DFT results

* SiCl2CH2CHCH2(ads) → SiClCH2CHCH2(ads) + Cl(ads) on Si-terminated IrSi(011) (axes b < a < c): RPBE//rev-vdW-DF2 (remark: no saddle was found on the path) barrier along the proposed path, relative to the adsorbed reactant 0.18 eV
* bare Cu(111), H2O adsorbed on a full inhibitor layer of pyridine (bound by pyridine → C5H4N* + ½ H2; 4.7 per nm²), 1.48 nm² cell: rev-vdW-DF2//r2SCAN+rVV10 (remark: r2SCAN+rVV10 missed its lab check on layers' densities and losses) E_ads of the molecule (negative = bound) -0.27 eV
* NiAl(110) with 1.1 F per square nanometre adsorbed on its terrace, etch step *Al + *F → AlF(g) (the Al is an adatom, and takes F from the terrace), 0.92 nm² surface cell: r2SCAN+rVV10 (remark: not checked against measurements; another form of the site takes a further ligand with no barrier) ΔE‡ 0.08 eV, ETS − E_products(ads) 1.59 eV, effective activation energy Ea,eff (largest uphill climb from any state to a later one, desorption included) 2.71 eV
* Ia-3 In2O3 containing 1.9×10²¹ Al atoms/cm³ in place of 6.25% of the In atoms, periodic neutral impurity centers of point group -3, first coordination shell of 6 O, pristine r2SCAN lattice vectors, non-SOC calculation: HSE06 on r2SCAN geometries (remark: not checked against measurements; another form is close in energy, and other methods may prefer it) energy shift upon doping of the lowest component of the split valence band maximum -0.057 eV, lowest-sublevel spectral weight of the split valence band edge Ev 9 %, energy of the second-lowest VBM-derived level in the doped crystal relative to the undoped VBM 0.083 eV, spectral weight w of the second-lowest-lying state split from the VB edge 74 %